Simulation summary

Calculations on a slab model of the tetragonal Hf0.5Zr0.5O2 (101) surface (P42/nmc, free-standing, 5 cation layers) (Miller indices referred to a 3.6 × 3.6 × 5.2 Å cell, alternating Hf and Zr planes, under -1.5% biaxial strain, clean surfaces) with r2SCAN+rVV10 (remark: not checked against measurements) yield an in-plane σ_bulk parallel to the 7.05 Å cell edge at the same strain (σ > 0 in tension) of -3.31 GPa, an in-plane stress perpendicular to the 7.05 Å cell edge in the bulk crystal at the same strain (tensile positive) of -1.50 GPa, a magnitude of the in-plane shear component of the bulk stress tensor at the same strain (x along the 7.05 Å cell vector) of 0.00 GPa, a surface stress component parallel to the 7.05 Å lattice vector (positive = tensile) of 4.85 N/m, a surface stress σs perpendicular to the 7.05 Å cell vector (negative if compressive) of 4.14 N/m and an abs. shear surface stress (along the 7.05 Å cell axis) of 0.03 N/m.